Y-Zn-Al compound YZn10Al2 (Fmmm) by r2SCAN meta-GGA => absorption of a small sphere in water (400 to 700 nm) 7.0 μm²/μm³, absorption of a small sphere in water (700 to 1350 nm) 2.6 μm²/μm³
nickel indium carbide (Ni6In2C) (Fm-3m) by r2SCAN meta-GGA => absorption of a small sphere in water (400 to 700 nm) 22 μm²/μm³, absorption of a small sphere in water (700 to 1350 nm) 6.8 μm²/μm³
Mg-W-Ir compound MgWIr2 (P4/mmm) by r2SCAN meta-GGA => absorption of a small sphere in water (400 to 700 nm) 12 μm²/μm³, absorption of a small sphere in water (700 to 1350 nm) 5.0 μm²/μm³
MgRuSi2 (Cmcm) by r2SCAN meta-GGA => absorption of a small sphere in water (400 to 700 nm) 8.5 μm²/μm³, absorption of a small sphere in water (700 to 1350 nm) 5.0 μm²/μm³
Zr-Co-Ru compound Zr3CoRu2 (P4/mmm) by r2SCAN meta-GGA => absorption of a small sphere in water (400 to 700 nm) 10 μm²/μm³, absorption of a small sphere in water (700 to 1350 nm) 4.9 μm²/μm³
Ca-Y-Zn compound Ca2YZn6 (P6/mmm) by r2SCAN meta-GGA => absorption of a small sphere in water (400 to 700 nm) 41 μm²/μm³, absorption of a small sphere in water (700 to 1350 nm) 4.1 μm²/μm³
Mg-Ga-Bi compound MgGa2Bi (P4/mmm) by r2SCAN meta-GGA => absorption of a small sphere in water (400 to 700 nm) 7.5 μm²/μm³, absorption of a small sphere in water (700 to 1350 nm) 2.6 μm²/μm³
Ta2CSb2 (R-3m) by r²SCAN+rVV10 => absorption of a small sphere in water (400 to 700 nm) 13 μm²/μm³, absorption of a small sphere in water (700 to 1350 nm) 4.6 μm²/μm³
MgPt5Ga (P4/mmm) by r2SCAN meta-GGA => absorption of a small sphere in water (400 to 700 nm) 14 μm²/μm³, absorption of a small sphere in water (700 to 1350 nm) 4.5 μm²/μm³
In2Sn2S3 (C2/c) by r²SCAN+rVV10 => absorption of a small sphere in water (400 to 700 nm) 10 μm²/μm³, absorption of a small sphere in water (700 to 1350 nm) 2.5 μm²/μm³
lanthanum yttrium arsenide (LaYAs) (I4/mmm) by r²SCAN+rVV10 => absorption of a small sphere in water (400 to 700 nm) 21 μm²/μm³, absorption of a small sphere in water (700 to 1350 nm) 6.1 μm²/μm³
FePt3 (I4/mmm) by r2SCAN meta-GGA => absorption of a small sphere in water (400 to 700 nm) 10 μm²/μm³, absorption of a small sphere in water (700 to 1350 nm) 3.4 μm²/μm³